Calculated properties

According to DFT (PBEsol), antipolar orthorhombic (Pbca) Hf0.5Zr0.5O2 with Gd on 6.25% of the cation sites and compensating vacancies on 1.56% of the O sites (clamped to the polar phase's (111) plane at -1% biaxial strain, in its own lowest orientation, one quasi-random Hf15Zr15Gd2O63 cell) (remark: not checked against measurements) has a shortest edge length of the pseudo-cubic unit cell of 5.011 Å, a median of the three pseudocubic lattice parameters of 5.072 Å and a maximum pseudocubic lattice parameter of 5.231 Å. At the B2GP-PLYP-D3(BJ)//ωB97X-D3(BJ) level, gaseous Ni(O)H⁻ (triplet, anion of: hydridooxonickel) (remark: the singlet is spin-contaminated, so the true gap is probably about twice this) shows a ΔE(triplet → singlet) excluding zero-point energy of 0.50 eV. According to r²SCAN ΔSCF, a Ga atom (neighbours O at 1.87, 1.90, 1.94 and 2.04 Å; H at 1.70 Å; nearest metal Ga at 3.04 Å; 1.7 Å from the defect) at an O vacancy holding two H (charge 0; as two H on metals; the missing O was bonded to 2 In and 2 Ga; nearest metals Ga at 1.8 Å, In at 2.1 Å, Ga at 2.4 Å, In at 2.5 Å and In at 3.6 Å) in amorphous InGaZnO4 (cooled at 270 K/ps) (remark: not checked against measurements; a learned potential made the glass) has a Ga 2p binding energy relative to the average for gallium in the defect-free film of 0.24 eV. According to DFT (r2SCAN), the •Si≡Si3 defect near the HfSiO4/Si(001) interface (0.7 Å into the Si from interface 1, the upper (001) face of Si against HfSiO4) (remark: one site in one model; the same calculation in HSE06 failed its lab check) has an effective correlation energy U_eff at charge state 0 of 0.83 eV. At the r²SCAN-D4//ωB97X-D3(BJ) (ωB97X-V for some structures) level, the gas-phase reaction Ru(cymene) + Si(OH)4 → RuH(OSi(OH)3)(cymene) (second reactant: a molecular model of a silanol, in a model with no Si-H; surface modeled: silica; cymene: p-cymene) (remark: not checked against measurements) shows a ΔH of reaction at 298 K of -210.3 kJ mol⁻¹. According to harmonic transition-state theory on r²SCAN+rVV10//rev-vdW-DF2, NH2* → NH* + H* on Mo(110) at a NH precoverage of 7.1 nm⁻² (1.12 nm² cell) (remark: the same calculation in rev-vdW-DF2 missed its lab check on clean surfaces' barriers; the layer has a lower arrangement that the search missed; the barrier may be too high, as the path starts above the reactants' lowest state; the layer rearranges into a lower form than its reference; the search may have missed a lower arrangement of the layer) has a log10 of the rate constant of the forward reaction in s⁻¹ at 200 °C of 7.4, a log10 of the rate constant of the forward reaction in s⁻¹ at 300 °C of 8.4 and a log10 of the rate constant of the forward reaction in s⁻¹ at 400 °C of 9.1. At the ωB97M-V without VV10//ωB97X-D3(BJ) level, gaseous GeCl2(CO) (name: carbonyldichlorogermanium) (remark: not checked against measurements) shows a mean static electronic polarizability ⟨α⟩ of 11.1 Å³. According to HSE06 on r²SCAN geometries, an extra Cu atom in amorphous SiO2 of ordinary density, built by bond switching (mean over cells' lowest sites) (remark: not checked against measurements; the glass is a bond-switching model) has an ε(+2/+1) − Ev of 1.26 eV and an ε(+1/-1) − Ev of 5.28 eV.